Cs2Mg2Au2SeS3 (Cm, no. 8) by DFT (PBEsol) → VRH shear modulus G 10.06 GPa, VRH Young's modulus 26.41 GPa, maximum zone-centre phonon frequency ω_max of the modelled cell 365.6 cm-1, energy of mixing ΔE_mix (reference states: CsMgAuS2 and CsMgAuSe2, both in space group Cmme) 1.568 meV atom⁻¹, Poisson's ratio ν_H in the Hill approximation 0.313, longitudinal wave speed c_L in a polycrystal 2.602 km s⁻¹
CaCd4Zn2 (I4/mmm, no. 139) by MACE-MPA-0 (machine-learned potential) → VRH shear modulus G 7.32 GPa, VRH Young's modulus 20.70 GPa, elastic constant C11 40.59 GPa, elastic constant C12 39.12 GPa, elastic constant C13 28.09 GPa, elastic constant C33 103.3 GPa